Q: What does r2SCAN give for cleavage on the (101) plane of Ti2N [P42/mnm] (anti-rutile-type structure, cut between atomic planes 1.05 Å apart, with Ti outermost on both sides)?
A: The broken-bond density is 14.0 per nm² and the longitudinal modulus along the plane normal is 433 GPa.